## surface reaction CH₃* + O* ⟶ CH₂* + OH* on the Ir(100) slab
optB88-vdW//rev-vdW-DF2 results
remark: not checked against measurements
surface reaction energy ΔE, each adsorbate in its own cell: -0.43 eV

## surface reaction Rh(CH₂CHCH₂)₃* + H* ⟶ Rh(CH₂CHCH₂)₂* + CH₃CHCH₂* on the Rh(111) slab
rev-vdW-DF2 results
remark: this method puts whole depositions too far uphill
surface reaction energy ΔE, each adsorbate in its own cell: -1.59 eV